Calculated properties

compound	system	functional	remark	change in s-orbital occupation in the atomic sphere relative to the same atom in the defect-free structure
amorphous multicomponent oxide with In, Ga and Zn cations in a mole ratio of 4:1:1	Ga atom (with a share of the trapped electrons; neighbours O at 1.86, 1.91 and 1.96 Å; nearest metal In at 2.78 Å; 4.8 Å from the defect) at an O vacancy holding one H (charge -1; as H on metal; the missing O was bonded to 3 In; nearest metals In at 2.0 Å, In at 2.1 Å, In at 2.3 Å, In at 3.1 Å and In at 3.3 Å)	r2SCAN	a learned potential made the glass; metals trap two of the electrons, and in HSE06 such forms are almost never as stable as charge +1; includes a lasting rearrangement of the glass	0.13
amorphous In-Ga-Zn oxide (In:Ga:Zn = 3:2:1)	Ga atom (with a share of the trapped electrons; neighbours O at 1.85, 1.88 and 1.98 Å; nearest metal In at 2.88 Å; 1.82 Å from the defect) at an O vacancy (charge 0; the missing O was bonded to 1 In and 2 Ga; nearest metals In at 1.7 Å, Ga at 1.8 Å, Ga at 2.6 Å, Ga at 3.1 Å and In at 3.8 Å)	r2SCAN	a learned potential made the glass	0.10